- Sc2Pd5Bi3 in P3m1, trigonal: r²SCAN+rVV10 net moment 0.00 μB per atom
- NiHfTe4 in P31m, trigonal: r²SCAN+rVV10 energy of formation -0.46 eV per atom
- Hf2Zr2CrFeAl6 in P-3m1, trigonal: DFT (r2SCAN) volume 17.1 Å³ per atom
- NaRu2O4 in Pnma, no spin: DFT (r2SCAN) density 6.59 g/cm³, cohesive energy 4.85 eV/atom, states at Fermi level 0.481 per eV per atom
- Ta4SnAs5 in C2/m, monoclinic: r²SCAN+rVV10 volume 18.9 Å³ per atom
- Al4As2Se3 in I4_1/amd, tetragonal: r²SCAN+rVV10 energy of formation -0.80 eV per atom
- LaCo6Si6 in C2/m, monoclinic, double counting: fixed, bands: r2scan, kelvin: 600: r²SCAN+DMFT at 600 K with a fixed double counting magnetic ions' share of the states at the poorer edge of the gap by DMFT, taken as 0 if there is no gap or a wide band sets it 0.00 %
- MgCoC in P3m1, trigonal: DFT (r2SCAN) (remark: the magnetic order is undecided) net moment 0.53 μB per atom
- YCoMnO5 in P-1, triclinic: r²SCAN+U energy of formation -2.35 eV per atom
- Rb3TlCu2Ti3Se8 in R-3m, rhombohedral: DFT (r2SCAN) (remark: the magnetic order is undecided) largest atomic moment 0.65 μB, magnetisation 0.06 T, size of the spin polarisation at Fermi level 100 %, lead of parallel spins over the best other order 0.0 meV per magnetic atom
- LaTa2NbN6 in P-1: DFT (r2SCAN) volume 14.1 Å³ per atom
- Sr2NiO4 in Fd-3m, cubic: DFT (r2SCAN) net moment 0.57 μB per atom
- Nb2S3 in P2_1/m, monoclinic: DFT (r2SCAN) density 5.14 g/cm³, energy above competing phases 80 meV/atom, cohesive energy 5.61 eV/atom, states at Fermi level 0.43 per eV per atom [experiment: Nb2S3 (phase not stated): density 5.9 g/cm³ (pycnometry)]
- Cu3Al20Sb21 in P3, trigonal: mBJ theoretical excess of the least direct gap over the band gap in mBJ 0.05 eV
- Pd5As3 in P2_1/m, monoclinic, compare: mixture: BEEF-vdW against the same mixture relaxed again energy in BEEF-vdW above the mixture of its competing phases -3 meV per atom
- YMoSbO7 in R-3, rhombohedral: r²SCAN+rVV10 volume 14.7 Å³ per atom